First-principles data

compound  case  theory  remark  result
substitutional nitrogen at the O site in the 180° polarization domain wall lying on (100) in Pca2_1 Hf₀.₅Zr₀.₅O₂  tetragonal distortion in phase across the boundary, polar layers not offset, cation planes alternating along the c axis, net charge -1, defect at nonpolar parent coordinates (0.25, 0.25, 0.25), O site of coordination number 4, 51 Å² of boundary per defect, boundary motion with O confined to its cation tetrahedron  LDA on r2SCAN+rVV10 geometries  not checked against measurements; the fixed cell favours places midway through a step; depends on the cell's width; uncorrected for its images' field, which can attract the wall  energy barrier for the domain wall to step through the defect in the easier direction 0.350 eV; energy barrier for the domain wall to step through the defect in the harder direction 0.354 eV; overall energy barrier for the domain wall to pass the defect, easier direction 0.405 eV; overall energy barrier for the domain wall to pass the defect, harder direction 0.416 eV
substitutional hafnium at the Zr site in the 180° polarization domain wall lying on (100) in Pca2_1 Hf₀.₅Zr₀.₅O₂  with the tetragonal pattern reversed and the polar layers in register, cations ordered in planes that alternate along c, charge 0, defect at (0.5, 0, 0.5) of the non-polar parent's cell, one defect per 51 Å² of wall, wall moving with oxygen crossing the cation plane  r2SCAN+rVV10  not checked against measurements  energy barrier for the domain wall to step through the defect in the easier direction 0.099 eV; energy barrier for the domain wall to step through the defect in the harder direction 0.125 eV; overall energy barrier for the domain wall to pass the defect, easier direction 0.135 eV; overall energy barrier for the domain wall to pass the defect, harder direction 0.139 eV; activation energy for motion of an equal area of pristine domain wall 0.112 eV
V_O at the 180° (010) domain wall in orthorhombic Pca2_1 HfO₂  Pbca-type wall (tetragonal X2⁻ mode changes sign, polar layers in register), net charge +2, defect at fractional position (0.25, 0.75, 0.25) of the nonpolar parent, O site with CN = 3, wall area 53 Å² per defect, wall migration by the shift-across path (O crosses the cation plane)  r2SCAN+rVV10  not checked against measurements; uncorrected for its images' field, which can attract the wall  energy barrier for the domain wall to step through the defect in the easier direction 0.992 eV; energy barrier for the domain wall to step through the defect in the harder direction 1.078 eV; overall energy barrier for the domain wall to pass the defect, easier direction 1.132 eV; overall energy barrier for the domain wall to pass the defect, harder direction 1.132 eV